Computed values

Calculations on MgY2Rh [P4/mmm] with MACE-MPA-0 (machine-learned potential) yield a B0 of 56 GPa.
With PBEsol, we obtain for Ba5Se4Te [I4/m] a B0 of 38 GPa.
Calculations on barium titanium fluoride (BaTiF6) [Fm-3m] with LDA yield a B0 of 59 GPa.
With PBEsol, we obtain for Fe3Al2Pb intermetallic [P-6m2] a B0 of 127 GPa.